Computed values

[PBEsol] diamond cubic Si (space group Fd-3m), (111) surface, 6.3 Å film, hydrogen-capped: slab thickness between the outermost non-H nuclei = 3.866 Å, smallest separation between two non-hydrogen atoms = 2.346 Å
[PBEsol] wurtzite silicon carbide(11-20) slab, 7.7-Å-thick slab passivated with hydrogen: slab thickness between the outermost non-H nuclei = 6.122 Å, smallest separation between two non-hydrogen atoms = 1.871 Å
[PBE] SnGe3(11-20) slab (space group R3m), 8.5-Å-thick slab passivated with hydrogen: slab thickness between the outermost non-H nuclei = 6.495 Å, smallest separation between two non-hydrogen atoms = 2.476 Å
[PBEsol] SnGe2 (space group P3m1), (11-20) surface, 6.3 Å film, hydrogen-capped: slab thickness between the outermost non-H nuclei = 4.309 Å, smallest separation between two non-hydrogen atoms = 2.441 Å
[PBEsol] germanium (Ge), (001)-oriented surface, 10.0-Å-thick slab passivated with hydrogen: slab thickness between the outermost non-H nuclei = 8.422 Å, smallest separation between two non-hydrogen atoms = 2.441 Å
[PBEsol] SiSn(11-20) slab (space group P3m1), 4.2-Å-thick slab passivated with hydrogen: slab thickness between the outermost non-H nuclei = 2.087 Å, smallest separation between two non-hydrogen atoms = 2.334 Å
[PBEsol] wurtzite SiGe(10-10) slab (space group P6_3mc), 16.9-Å-thick slab passivated with hydrogen: slab thickness between the outermost non-H nuclei = 14.61 Å, smallest separation between two non-hydrogen atoms = 2.391 Å
[PBEsol] GeSi3(11-20) slab (space group R3m), 3.9-Å-thick slab passivated with hydrogen: slab thickness between the outermost non-H nuclei = 1.950 Å, smallest separation between two non-hydrogen atoms = 2.341 Å
[PBE] zinc blende SnGe(110) slab, 6.6-Å-thick slab passivated with hydrogen: slab thickness between the outermost non-H nuclei = 4.290 Å, smallest separation between two non-hydrogen atoms = 2.660 Å
[PBEsol] lonsdaleite (carbon) (space group P6_3/mmc), (0001)-oriented surface, 8.3-Å-thick slab passivated with hydrogen: slab thickness between the outermost non-H nuclei = 6.724 Å, smallest separation between two non-hydrogen atoms = 1.525 Å
[PBE] hexagonal diamond tin(0001) slab, 15.4-Å-thick slab passivated with hydrogen: slab thickness between the outermost non-H nuclei = 12.39 Å, smallest separation between two non-hydrogen atoms = 2.856 Å
[r²SCAN] SnSi3(100) slab (space group Pmn2_1), 6.0-Å-thick slab passivated with hydrogen: slab thickness between the outermost non-H nuclei = 4.160 Å, smallest separation between two non-hydrogen atoms = 2.340 Å